First-principles data

| formula | symmetry | system | functional | remark | ionization potential [eV] |
|---|---|---|---|---|---|
| AgI5Na4(11-20) surface | R-3m | thickness t = 4.5 Å | LDA | - | 5.4 |
| MnTeMoO6 | - | N substituting for O (3-fold site) in a sheet, 1 in 24 | r²SCAN | not the ground state; doubtful | 6.4 |
| AlGa3In4S6Se2 | - | 2D sheet | r²SCAN | - | 6.4 |
| Bi2BrClO2 | P4mm | 2D sheet, layer number N = 1 | rev-vdW-DF2 | doubtful | 7.5 |
| gallium tantalate(110) surface | C2/m | thickness t = 10.8 Å | HSE12s | - | 8.3 |
| CLaO(010) surface | C2/m | thickness t = 5.9 Å | r²SCAN | - | 4.4 |
| RuSeTe | P213 | (001) surface, 12.3 Å film | rVV10 | - | 5.0 |
| Ag2AsNaO4(100) surface | I-42m | thickness t = 9.9 Å | r²SCAN | - | 5.7 |
| Ga4SeS3 | C2/m | sheet, 1 layer | HSE06+D3 | - | 6.6 |
| Tl5BiTe4 | C2/m | (110) surface, 8.8 Å film | mTASK | - | 4.4 |
| Cl2MnO2Sn2 | - | 2D sheet | HSE06 | - | 6.4 |
| AuSe3SrY(010) surface | P21/m | thickness t = 10.2 Å | r²SCAN | - | 5.5 |
| CuTe3TiTl(010) surface | P21/m | thickness t = 7.8 Å | r²SCAN+SOC | - | 5.0 |
| Al2Ge2O7 | P21/c | (010) surface, 14.4 Å film | PBEsol | - | 7.8 |
| Zr3TiS8 | - | neutral S vacancy (next to 3 Zr) in a sheet, 36-atom cell | HISS | doubtful | 6.8 |
| vanadium oxydibromide | Immm | 2D sheet, layer count 2 | HISS | doubtful: this k-mesh is coarse for a metal | 7.7 |
| Ba2Se3(001) surface | P-1 | thickness t = 19.5 Å | HSE06 | - | 4.7 |
| Br2NbS2 | - | Te_Br defect in a sheet, substituted fraction x = 1/12 | sX-LDA | doubtful | 6.1 |
| AlAs3In4N2(11-20) surface | R3m | thickness t = 5.9 Å | r²SCAN+rVV10 | - | 5.1 |
| ThCl4 | I41/a | (001) surface, 12.8 Å film | HISS+SOC | - | 9.9 |
| HgZnS2 | - | (110) film, about 8 Å thick (on the ordered crystal's own axes), with Te for the outermost S | HSE06 | - | 5.9 |
| O8Pd3Zn2(100) surface | C2/m | thickness t = 9.4 Å | HSE06 | - | 7.8 |
| RbAg3Te2 | C2/m | (110) surface, 8.7 Å film | HISS+SOC | - | 4.3 |
| rubidium difluoroiodate(100) surface | Pca21 | thickness t = 12.7 Å | HSE06 | - | 7.1 |